{"compound": "(100)-oriented MgGeO3 surface", "space_group": "C2/m, no. 12", "system": "18.5 Å film", "method": "PBEsol", "ionisation energy [eV]": 7.9}
{"compound": "ordered Hf0.5Zr0.5O2", "system": "(001) slab, about 8 Å thick ({101} on the underlying tetragonal axes), with Se for the outermost O", "method": "HSE06@PBE", "calculated lowest direct bandgap [eV]": 2.638}
{"compound": "HgCdSTe", "space_group": "P3m1", "method": "PBEsol", "average volume per atom [Å³/atom]": 29}
{"compound": "LuNbO4", "space_group": "I41/amd, no. 141", "method": "HSE06@PBE", "calculated bandgap energy [eV]": 6.0}
{"compound": "Ta2C", "space_group": "I4/mcm, no. 140", "method": "TPSS", "electronic density of states near the Fermi level (within about 0.4 eV) [states/eV per atom]": 0.460}
{"compound": "Eu2Cl3F", "space_group": "Pn-3m, no. 224", "method": "SevenNet-l3i5 (machine-learned potential)", "average volume per atom [Å³/atom]": 26}
{"compound": "C54-TiSi2", "system": "point defect Hf_Ti, 1 in 12", "method": "PBE", "substitutional energy [eV]": 0.3}
{"compound": "Si2Ge5C", "space_group": "P3m1", "system": "neutral C-on-Si antisite (next to 4 Ge), 32-atom cell", "method": "MS2", "electronic density of states near the Fermi level (within about 0.4 eV) [states/eV per atom]": 0.095}
{"compound": "WMoN", "space_group": "Imma", "method": "PBE", "average volume per atom [Å³/atom]": 12}
{"compound": "(001)-oriented rock-salt HfC surface", "system": "4.7 Å film", "method": "PBE", "remark": "doubtful", "work function Φ [eV]": 3.1, "observed": "HfC (Fm-3m): work function 3.47 eV (298 K)"}
{"compound": "ordered YTa0.5Nb0.5O4", "space_group": "P2, no. 3", "method": "MACE-MPA-0 (machine-learned potential)", "G_Hill [GPa]": 61.53, "Young's modulus (Voigt–Reuss–Hill average) [GPa]": 160.7, "highest Γ-point phonon frequency of the simulation cell [1/cm]": 766.2, "Poisson's ratio νH in the Hill approximation": 0.306, "polycrystalline longitudinal sound velocity [km s⁻¹]": 5.904, "polycrystalline shear wave velocity [km s⁻¹]": 3.123}
{"compound": "HfTiCSi", "space_group": "Pmn21", "system": "(100) surface, 7.6 Å film", "method": "r2SCAN", "electronic density of states near the Fermi level (within about 0.2 eV) [states/eV per atom]": 0.394}